Simulation summary

tetragonal Ba2AgAu3Ge4 (P-4m2) by DFT (r2SCAN) → position of the reflectivity dip 500 nm, reflectivity at the dip wavelength 37 %
trigonal Zr3Pd4In2 (P-3m1) by DFT (r2SCAN) → position of the reflectivity dip 470 nm, reflectivity at the dip wavelength 41 %
V4AlC2S (P-6m2) by DFT (r2SCAN) → position of the reflectivity dip 580 nm, reflectivity at the dip wavelength 47 %
monoclinic Mg3Pt2Zn2 (C2/m) by DFT (r2SCAN) → position of the reflectivity dip 450 nm, reflectivity at the dip wavelength 23 %
orthorhombic Ca3Co2Ge7 (Cmmm) by DFT (r2SCAN) → position of the reflectivity dip 520 nm, reflectivity at the dip wavelength 47 %
hexagonal Ti4InBiN2 (P-6m2) by DFT (r2SCAN) → position of the reflectivity dip 530 nm, reflectivity at the dip wavelength 51 %
NbVCrRu (P4mm) by DFT (r2SCAN) → position of the reflectivity dip 460 nm, reflectivity at the dip wavelength 57 %
orthorhombic Sc2CuSe (Cmcm) by DFT (r2SCAN) → position of the reflectivity dip 420 nm, reflectivity at the dip wavelength 28 %